SnVH3 in Cmcm was studied in GGA-PBE, where its net moment equals 0.3 μB/atom.